Computed values

formula  space group  theory  result
Ba3SrMg2Si4O14  Cm  r2SCAN shifted to the HSE06 gap  refractive index at long wavelengths 1.65; electronic permittivity 2.74; refractive index at 589 nm 1.67; birefringence at long wavelengths 0.017; birefringence at 589 nm 0.018; Abbe number 64
lithium indium molybdenum oxide LiInMo2O8  C2/c  r2SCAN  bulk over shear modulus 2.18; longitudinal sound speed 6.05 km/s; transverse sound speed 3.23 km/s; mean sound speed 3.61 km/s; Debye temperature 477 K; minimum lattice thermal conductivity 1.4 W/(m K)